Calculated properties

Crystal, Space group, System, Theory, Remark, Result
dissociation of SiHBr* into SiBr* and H* on the Si-terminated HfSi(210) surface (lattice parameters b < c < a), -, -, rev-vdW-DF2, not checked against measurements, "reaction energy E_rxn, non-interacting separate adsorbates 0.21 eV"
"dehydrated a-SiO2 (strained, exposed Si sites, 1.4 free OH nm⁻²)", -, "N atom (bonded to 2 C and Si) of intact adsorbed SiH2(NEt2)2, θ = 0.69 nm⁻²", PBEsol ΔSCF on r2SCAN+rVV10 geometries, "its lab check passed, but had no case like this; one small patch, and a learned potential made the glass; the surface is metastable, as it has a lower form; at best metastable, as a reacted form is lower", "N 1s core ionization energy (relative to the vacuum level of the surface with no adsorbate, calibrated using one experimental peak) 404.76 eV"
2H-WSe2, -, "W vacancy (V_W), spin state with total moment 2 μB for defect charge 0 and 3 μB for defect charge -1, metastable form of the defect at charge 0", DD-r2SCAN, the spin is unsure, (0/−) charge transition level above the VBM 0.43 eV; (0/−) charge transition level below the CBM 1.01 eV
bare monoclinic WO3(001), -, "reaction H2 → H* + H* (dissociative adsorption), lateral cell area of 1.08 nm²", transition-state theory on RPBE//r2SCAN+rVV10, r2SCAN+rVV10 missed its lab check on barriers, "log10 of the number of barrier crossings per second per free site from the gas at 1 Torr, 100 °C -16.3; log10 of the number of barrier crossings per second per free site from the gas at 1 Torr, 200 °C -12.2; log10 of the number of barrier crossings per second per free site from the gas at 1 Torr, 300 °C -9.6; log10 of the number of barrier crossings per second per free site from the gas at 1 Torr, 400 °C -7.7"
"gallium zinc oxide (amorphous, 1 Ga per 1 Zn)", -, "Zn atom (neighbours O at 1.91, 2.00 and 2.12 Å; H at 1.58 Å; nearest metal Zn at 2.92 Å; 1.58 Å from the defect) at an O vacancy with one H 2.2 Å away (charge -1; as H on metal; the missing O was bonded to 1 Ga and 3 Zn; the metals nearest to the vacant site are Zn at 1.5 Å, Zn at 1.9 Å, Zn at 2.1 Å, Ga at 2.3 Å and Ga at 3.4 Å)", r2SCAN ΔSCF, "not checked against measurements; a learned potential made the glass; the structure isn't a minimum in HSE06; metals trap two of the electrons; without the cell's charged background, about 0.2 eV higher per unit of positive charge", Zn 2p core-level binding energy shift relative to the Zn average in the defect-free film -0.16 eV
c-BP, -, Se substitutional on P (Se_P), r2SCAN, -, "net atomic charge of Se from Bader analysis, defect charge state +1 -0.78 e"
sapphire (Al2O3), -, "Al vacancy next to a Si substitutional on Al (V_Al–Si_Al), C3 geometry, q = +1", PBEsol at r2SCAN's lattice, the ground state's spin is unsure, mean separation of the defect's silicon atom from 3 neighbouring oxygen atoms 1.780 Å
cubic Y2O3, -, "Y vacancy next to a F substitutional on O (V_Y–F_O), charge -1, spin 1/2, on the Y site with 6 O at a mean 2.28 Å, about C1 symmetry, nucleus: Y with 6 O at 2.21 to 2.37 Å, 2.28 Å from the atom with the most spin", PBEsol on HSE06 geometries, this charge is never the stable one, N↑ − N↓ in the atom's Voronoi cell -0.010 electrons
CuAu-I ordered GaInAs2, No. 115, "As vacancy next to a Sn substitutional on In (V_As–Sn_In), q = 0, mostly random alloy modeled by alternating In/Ga (001) layers", r2SCAN, -, "avg. Bader charge (2 As sites, 4.0 Å from defect center) -0.67 e; Bader atomic charge at a single As site (distance to defect centre: 4.2 Å) -0.69 e; Bader atomic charge at a single Ga site (distance to defect centre: 4.3 Å) 0.66 e; Bader atomic charge at a single As site (distance to defect centre: 4.4 Å) -0.69 e; Bader atomic charge at a single In site (distance to defect centre: 4.4 Å) 0.70 e; Bader atomic charge at a single Ga site (distance to defect centre: 4.4 Å) 0.67 e"
Mn substituting for Ni at the coincidence interface of Si-terminated NiSi2(111) with Ti-terminated TiN(111), -, "0.88 nm² of interface per solute atom, surface cell ratio 7:12, relative rotation 10.9°, residual TiN strain -2.8% / -2.8%", r2SCAN, "not checked against measurements; an idealized interface, with no sites tried inside the TiN; the conductor would break within itself first", "bulk-to-free-surface segregation energy of a substitutional solute, bulk NiSi2 to NiSi2 fracture surface (negative ⇒ segregation favoured) 0.66 eV"
β-Si3N4(10-10) surface with 4.5 NH2 groups and 4.5 NH groups per nm², -, "etch step (*N)2Si(OH)2 + H2O(g) + H2O(g) → (*N)Si(OH)3 + *NH + H2O(g) (H2O breaking the Si-N back bond, with a second H2O as the proton's relay; once the site has reacted with 1 H2O), 1.32 nm² slab model", r2SCAN+rVV10, not checked against measurements, simultaneous adsorption energy of both reactant molecules (below zero when bound) -1.44 eV; energy of the separated products relative to the separated reactants -0.33 eV; reaction energy from separated reactants to separated products at the most favorable site found -0.57 eV; final-state energy relative to the separated reactants (products still adsorbed) -0.83 eV
single-layer NbOI2 with the NbOI2 structure, -, "-1% equibiaxial strain, uniform 180° polarization switching, no cell relaxation", r2SCAN, not checked against measurements, switching energy barrier 5.59 meV per 8-atom cell
amorphous phase of In-Ga-Zn-O with 1:1:4 cation stoichiometry, -, "O atom (bonded to 1 Ga and 3 Zn at 1.87 to 2.10 Å), quenched structure 5, no defects", r2SCAN with semicore states, "such values missed their lab check; a learned potential made the glass; the sign means little, as η is near 1", ¹⁷O C_Q -1.84 MHz
aqueous cleavage of the Si-Si bond of SiH(OSiH3)2-SiH3 (a cluster model of silicon's native oxide) by HF2⁻ with NH4⁺, -, "1 M pre-complexed etchant, +3 explicit H2O, associative route", ωB97M-V/C-PCM//B3LYP-D4, this method missed its lab check, "ΔG of the reactant complex vs. separated reactants (25 °C) 42.9 kJ/mol; free energy of TS1 with respect to the isolated reactants at 25 °C (Si–F formation with 2 H transfers) 58.2 kJ/mol; ΔG(INT) vs. separated reactants (adduct, 25 °C) 40.5 kJ/mol; second transition-state free energy at 25 °C for silicon–silicon bond cleavage with 2 hydrogen transfers, referenced to infinitely separated reactants 81.0 kJ/mol; ΔG_PC relative to isolated reactants (T = 25 °C) -115.7 kJ/mol"
"Pca2₁ ZrO2 with 6.25% Sr on cation sites, compensated by vacancies on 3.12% of O sites", -, "epitaxial constraint: polar phase (001), biaxial strain 0%, orientation of lowest energy for this phase, 1 SQS, Zr30Sr2O62", PBEsol, not checked against measurements, shortest pseudocubic lattice parameter 5.056 Å; intermediate pseudo-cubic cell parameter 5.122 Å; longest pseudocubic lattice parameter 5.279 Å
BN, No. 216, "Si substitutional on B next to a Mg substitutional on B (Si_B–Mg_B), charge +1, spin 1/2, about Cs symmetry, nucleus: N with 3 B at 1.53 to 1.54 Å and 1 Mg at 1.84 Å, with the most spin", HSE06, -, site-projected net spin of p character (PAW sphere) 0.361 electrons
the reaction SiHOC(CH3)(CHC(CH3)(O))* → SiOC(CH3)(CHC(CH3)(O))* + H* on Sc/Si-terminated ScSi(010) (axes c < a < b), -, -, harmonic transition-state theory on optB88-vdW//rev-vdW-DF2, "the same calculation in rev-vdW-DF2 missed its lab check on barriers; the barrier may be too low, as DFT didn't follow the whole path", "base-10 logarithm of the forward reaction rate constant in s⁻¹ at 200 °C 5.3; base-10 logarithm of the forward reaction rate constant in s⁻¹ at 300 °C 6.7; base-10 logarithm of the forward reaction rate constant in s⁻¹ at 400 °C 7.7; log10 of the reverse rate constant in s⁻¹ at 300 °C, per site at unit coverages 6.4"
"indium gallium oxide (amorphous, 1 In per 5 Ga)", -, "O atom (bonded to 1 In and 2 Ga; 3.01 Å from the defect) (the higher in coupling of 2 such) at interstitial H (charge -1; as H on metal; nearest metals Ga at 1.5 Å, In at 2.5 Å, Ga at 2.8 Å, Ga at 2.9 Å and Ga at 3.2 Å)", HSE06 on r2SCAN geometries, such values missed their lab check; a learned potential made the glass; usually not the lowest form at this charge, ¹⁷O C_Q 5.72 MHz
a-HfO2-coated a-InGaZn4O7, -, "O atom (bonded to 1 H at 0.99 Å, 1 Zn at 2.01 Å and 1 In at 2.10 Å; bonded to the added H; 5.0 Å into the amorphous InGaZn4O7 from the interface) at Hf on Zn's site with added H (charge +3; 3.5 Å into the amorphous InGaZn4O7 from the interface) in a stack", r2SCAN ΔSCF on HSE06 geometries, atoms' shifts narrowly missed their lab check; one small model of the interface; includes a wider rearrangement of the stack, defect-induced shift in the O 1s binding energy of the same atom 1.49 eV
the reaction HfHCp(NH)Cl* → HfHCpCl* + NH* on Hf/N-terminated HfN(100), -, -, optB88-vdW//rev-vdW-DF2, this method puts whole depositions too far uphill, "reaction energy E_rxn, non-interacting separate adsorbates 1.40 eV"
gaseous Se(NH2), -, name: amidoselenium, binary-encounter-Bethe (BEB) theory on G0W0 levels//ωB97X-D3(BJ), not checked against measurements, Maxwellian electron-impact ionization rate coefficient at T_e = 2 eV 5.1e-16 m³/s; Maxwellian electron-impact ionization rate coefficient at T_e = 3 eV 3.1e-15 m³/s; Maxwellian electron-impact ionization rate coefficient at T_e = 5 eV 1.6e-14 m³/s; Maxwellian electron-impact ionization rate coefficient at T_e = 10 eV 6.5e-14 m³/s
Mo(100) slab with a single Ag-for-Mo substitution at 1.4 Å depth, -, -, RPBE on rescaled rev-vdW-DF2 geometries, "the same calculation in rev-vdW-DF2 missed its lab check on pure metals; run without spin, though it may be magnetic", formation energy of substitutional Ag on the Mo site (referenced to the elemental solids) 1.51 eV; ΔE_seg (this site minus the equivalent site at 4.6 Å depth) -0.61 eV
clean Cu(110), -, "gain peak (mostly the antisymmetric C-H stretch of CH3 bonded to Si; the lower in wavenumber of 2 such) in the infrared difference spectrum (after less before, reacting groups only, field normal to the surface, 20 cm-1 line width) of the step SiMe3(NMe2) → SiMe3* + NMe2*, A_cell = 1.1 nm²", r2SCAN+rVV10, such values missed their lab check in r2SCAN+rVV10; the product may have lower forms, ν̃_harm 3058 cm-1
OCCHCO* → CHCO* + CO* on Rh(100), -, -, harmonic transition-state theory on RPBE//rev-vdW-DF2, -, "base-10 logarithm of the forward reaction rate constant in s⁻¹ at 200 °C 13.0; base-10 logarithm of the forward reaction rate constant in s⁻¹ at 300 °C 13.1; base-10 logarithm of the forward reaction rate constant in s⁻¹ at 400 °C 13.1; log10 of the reverse rate constant in s⁻¹ at 300 °C, per site at unit coverages 0.9"
amorphous In-Ga-Zn oxide (In:Ga:Zn = 1:3:2), -, "O atom (bonded to 1 In and 2 Ga; 3.74 Å from the defect) (the lower in coupling of 2 such) at interstitial H (charge +1; as a hydroxyl; nearest metals Ga at 2.4 Å, In at 2.5 Å, In at 2.5 Å, Zn at 2.7 Å and Ga at 2.9 Å)", LAK on r2SCAN geometries, such values missed their lab check; a learned potential made the glass, ¹⁷O C_Q 3.93 MHz
TiC, Fm-3m, "He migration by the interstitial mechanism, at rest He takes a site of C and pushes that atom out", PBEsol + harmonic transition-state theory on rescaled r2SCAN geometries and vibrations, "not checked against measurements; most of the impurity would be trapped at vacancies, so a measured diffusivity would be lower; reaching this path from the most stable site may cost more", "log₁₀[D(100 °C)/(m² s⁻¹)] -27.1; log₁₀[D(400 °C)/(m² s⁻¹)] -18.5; log₁₀[D(800 °C)/(m² s⁻¹)] -14.7; effective activation energy of diffusivity, −k_B d(ln D)/d(1/T), at 400 °C 1.40 eV; common logarithm of the diffusion frequency factor D₀ in m²/s at 400 °C -8.1"
ZrHfO4, No. 7, "N substitutional on O next to a F substitutional on O (N_O–F_O), polar orthorhombic phase, Hf and Zr in alternate (001) planes, charge +1, spin 1/2, on the O site with 1 Hf and 2 Zr at a mean 2.11 Å and the O site with 2 Hf and 1 Zr at a mean 2.11 Å, about C1 symmetry, nucleus: F with 2 Zr at 2.14 to 2.29 Å and 1 Hf at 2.31 Å, part of the defect, 2.85 Å from the atom with the most spin", PBEsol on HSE06 geometries, this charge is never the stable one, N↑ − N↓ in the atom's Voronoi cell -0.002 electrons
CoSi2(001)/Pca2_1-Hf0.5Zr0.5O2(001)/CoSi2(001) junction in short circuit with Si termination of both electrodes, -, "8 cation planes thick, ordered alloy, fluorite-type CoSi2 strained to fit the film, abrupt single-domain model, polarization counted from cubic fluorite, with 1/2 H added for each outermost cation at its top interface, polarized toward the top interface", PBEsol with a finer k-mesh on r2SCAN+rVV10 geometries, not checked against measurements; the electrode is strained by up to 5.1%; includes any change in the interface's reconstruction, "energy of H addition to the stoichiometric interface, relative to H2 at 0 K, uncorrected 0.36 eV per H added"
o-HfO2, No. 29, "Ti substitutional on Hf next to a F substitutional on O (Ti_Hf–F_O), -1 charge state, total spin 1, O site with 3 bonds to Hf averaging 2.10 Å, approximate point group C1", HSE06, the electron may be partly the host's own, net unpaired spin on all fluorine atoms combined 0.04 electrons; net unpaired spin on all hafnium atoms combined 0.07 electrons; net unpaired spin on all oxygen atoms combined 0.22 electrons; net unpaired spin on all titanium atoms combined 1.68 electrons
As_Si at a Si dangling bond with two Si and one O back-bonds near the Si(001)/Al2O3 interface, -, "at a depth of 0.6 Å in Si, measured from interface 2 between its lower (001) face and Al2O3", HSE06, one site in one model, "total spin magnetization in charge state 0 0.00 μB; nearest-neighbour distance of the As atom (As–O), q = 0 2.026 Å; IAO charge of the As atom, charge state 0 0.31 e"
ScF3(100) slab at its fivefold-coordinated site, -, "ligand transfer F* + SiCl(CH3)3 → Cl* + SiF(CH3)3, which hands Cl to a top Sc atom (originally bonded to 5 F), A = 1.62 nm² per surface cell", ωB97M-V//r2SCAN+rVV10, r2SCAN+rVV10 missed its lab check on barriers, intrinsic activation energy (relative to the adsorbed reactant) 0.65 eV; E_TS relative to the separated reactants -0.43 eV; reverse activation energy from the adsorbed products 0.81 eV
CoSi2, No. 225, "P bound to the Si vacancy, P coordination: 4 Co + 6 Si", PBEsol on rescaled r2SCAN geometries, not checked against measurements, "binding energy of interstitial phosphorus to the vacancy excluding ZPE (positive for attraction) 3.50 eV; zero-point-corrected vacancy binding energy E_bind of interstitial P (ZPE from r2SCAN, positive when binding is favorable) 3.50 eV"